Computed values

Within revPBE+D3, lakargiite (CaZrO₃) is found to have a lattice constant a of 5.769 Å, a lattice constant b of 8.009 Å and a lattice parameter c of 5.573 Å. Experimentally, it has a = 4.02 Å (perovskite, on the paper's own axes).
Within vdW-DF2, L21 Ni₂VSn (remark: in its own antiferromagnetic order) is found to have a net spin moment of 0.0 Bohr magnetons per atom.